formula  case  method  remark  bond strength (BDE, 0 K) [eV]
gas-phase dissociation InMe(NCO) → InMe + NCO  -  B2GP-PLYP-D3(BJ)//ωB97X-D3(BJ)  not checked against measurements  2.69
dissociation of gaseous W(CO)5(N2) into W(CO)5 and N2  -  B2GP-PLYP-D3(BJ)//ωB97X-D3(BJ)  not checked against measurements  1.12
the gas-phase dissociation InMe2F → InMeF + CH3  -  ωB97M-V//ωB97X-D3(BJ)  not checked against measurements  2.70
AsO2I → AsO2 + I (gas phase)  -  ωB97M-V//ωB97X-D3(BJ)  not checked against measurements  1.41
gas-phase dissociation InF3(SMe2) → InF2(SMe2) + F  -  r²SCAN-D4//ωB97X-D3(BJ)  not checked against measurements  4.62
ClNO2 → ClNO + O (gas phase)  -  ωB97M-V//ωB97X-D3(BJ)  not checked against measurements  3.02
gas-phase dissociation AlH2(NEtMe2) → AlH2 + NEtMe2  -  ωB97M-V//ωB97X-D3(BJ)  not checked against measurements  1.12
gas-phase dissociation NEtMe → CH3CH2NCH2 + H  parent molecule: ethylmethylaminyl radical  PBE0-D3(BJ)//ωB97X-D3(BJ)  not checked against measurements  1.58